Formula & Space group & System & Method & Remark & Result \\
\hline
He–He pair (neutral atoms, isolated) & - & lowest electronic state found & scalar-relativistic r2SCAN & - & highest occupied molecular orbital energy at a separation of 0.05 Å -5.68 eV; highest occupied molecular orbital energy at a separation of 0.07 Å -5.64 eV; highest occupied molecular orbital energy at a separation of 0.1 Å -5.57 eV; highest occupied molecular orbital energy at a separation of 0.125 Å -5.51 eV; highest occupied molecular orbital energy at a separation of 0.15 Å -5.44 eV; highest occupied molecular orbital energy at a separation of 0.2 Å -5.28 eV \\
gaseous Zn(vinyl)2 & - & name: divinylzinc & r2SCAN-D4//ωB97X-D3(BJ) & not checked against measurements & first vertical ionization energy 9.09 eV; adiabatic ionization energy 8.70 eV \\
gas-phase reaction [Mg(OEt)2]2 → 2 Mg(OEt)2 & - & - & a collision-limit estimate on PBE0-D3(BJ) & not checked against measurements & log10 of the upper-bound first-order rate constant (s⁻¹) in the high-pressure limit at 200 °C -11.7; log10 of the upper-bound first-order rate constant (s⁻¹) in the high-pressure limit at 300 °C -6.2; log10 of the upper-bound first-order rate constant (s⁻¹) in the high-pressure limit at 400 °C -2.3 \\
Heusler MgNi2In & Fm-3m & r2SCAN structure & DFT (PBEsol) & - & product of bulk resistivity and electron mean free path, ρ₀λ, for constant mean free path 7.54 ×10⁻¹⁶ Ω m² \\
(2 × 2) reconstruction of H-covered GaP(001) & - & reaction GaCl(g) → GaCl* (adsorption of a growth species), one H on each dimer, 1.18 nm² cell & rev-vdW-DF2//r2SCAN+rVV10 & not checked against measurements & adsorption energy (negative if bound) -0.68 eV \\
H$_2$S on the (0001) face of β-Si$_3$N$_4$ with surface densities of 6.0 nm⁻² F and 6.0 nm⁻² NH & - & coverage 0.67 per nm², intact & RPBE-D3//r2SCAN+rVV10 & not checked against measurements & energy of adsorption, negative when adsorption is favorable -0.28 eV \\
polar orthorhombic ZrO$_2$ (space group 29) with cation-site Mg at 3.12% and compensating O vacancies on 1.56% of the O sublattice & - & (001) film at -2% biaxial strain, one quasi-random Zr31MgO63 cell, uniform polarization reversal through the tetragonal structure & DFT (r2SCAN) & not checked against measurements & switching barrier E$_b$ 33.8 meV per formula unit; energy difference between the reversed and initial states at fixed dopant positions 9.7 meV per formula unit; P$_s$ along c (ΔP/2) 54.3 μC/cm² \\
intermediate in the aqueous cleavage of the Ge-Cl bond of Ge(OH)3-Cl by HF with H3O⁺ & - & 3 further explicit waters, etchant at 1 mol/L, its parts already together, associative path; at this point: adduct & ωB97M-V/SMD//B3LYP-D4 & - & Wiberg bond index of the Ge–Cl bond to the leaving group 0.60; IAO partial charge of the central Ge 1.66 e; leaving Cl atom charge (IAO) -0.52 e; WBI of the newly formed Ge–F bond 0.48 \\
clean GaN(0001)-2×2 with Ga adatoms & - & band of the Ga-O stretch of OH bonded to Ga (one mode per cell) at the reacting site after the step H2O(g) → OH* + H* (at an adatom and the nearest rest atom (bare Ga and bare Ga)), 1.0 nm² cell & DFT (PBEsol) & the product may have lower forms & harmonic vibrational wavenumber ν̃ 617 cm⁻¹ \\
2H-WSe2 & P63/mmc & Sn on W's site, in the growth that favours it most, with chemical potentials relative to the elements of -0.58 eV for Sn and -1.09 eV for W & r2SCAN+rVV10 with HSE06 band edges & not checked against measurements & formation energy in the +1 charge state with the Fermi level at the valence band maximum 3.55 eV; formation energy in the 0 charge state with the Fermi level at the valence band maximum 3.67 eV; formation energy in the -1 charge state with the Fermi level at the valence band maximum 4.24 eV; formation energy in the -2 charge state with the Fermi level at the valence band maximum 5.31 eV; formation energy with the Fermi level at midgap 3.49 eV \\
Co–Y pair (neutral atoms, isolated) & - & lowest electronic state found, head-on collision, by centre-of-mass energy & scalar-relativistic PBE0 & not checked against measurements & minimum interatomic separation R$_{min}$ in a collision at 1000 eV 0.591 angstrom; minimum interatomic separation R$_{min}$ in a collision at 3000 eV 0.411 angstrom \\
ZB GaAs & - & O on the As site ($\mathrm{O_{As}}$), neutral, 1 unpaired electron, O relaxed off the site & PBEsol (partly with r2SCAN force constants) + T-matrix and Boltzmann transport & the same calculation in r2SCAN missed its lab check; leaves out scattering by the defect's spin or reorientation; rough, as it relaxed to another structure than r2SCAN's; that move may be an artifact of one k-point & lattice thermal conductivity κ$_L$ (300 K, 1e17 defects/cm³) 35.9 W/mK; phonon thermal conductivity at 300 K and a defect density of 1 × 10¹⁸ cm⁻³ 35.7 W/mK; lattice thermal conductivity at 300 K for a defect concentration of 1 × 10¹⁹ cm⁻³ 33.7 W/mK; κ$_L$ at 300 K with 1 × 10²⁰ defects/cm³ 23.7 W/mK; phonon thermal conductivity at 300 K and a defect density of 1 × 10²¹ cm⁻³ 9.92 W/mK \\